When Cs2NaCaH5 (I4mm, No. 107) is calculated with r2SCAN+rVV10, the net magnetization is 0.00 μ_B/atom.
When RuOsP (Pnma, No. 62) is calculated with DFT-r2SCAN, the net magnetization is 0.00 μ_B/atom.
We ran DFT-r2SCAN on LiRhAl2 (Cmme, No. 67) and found that its net magnetization is 0.00 μ_B/atom.
When tetraphosphorus trisulfide diiodide (P4S3I2) (Pnma, No. 62) is calculated with r2SCAN+rVV10, the net magnetization is 0.00 μ_B/atom.
We ran DFT-r2SCAN on TaSi (Immm, No. 71) and found that its net magnetization is 0.00 μ_B/atom.
When ordered Mg0.8Zn0.2O (C2/c, No. 15) is calculated with DFT-HSE06, the net magnetization is 0.00 μ_B/atom.
When Ta7N9 (P321, No. 150) is calculated with DFT-r2SCAN, the net magnetization is 0.00 μ_B/atom.
When Sc2GeO5 (C2/c, No. 15) is calculated with DFT-r2SCAN, the net magnetization is 0.00 μ_B/atom.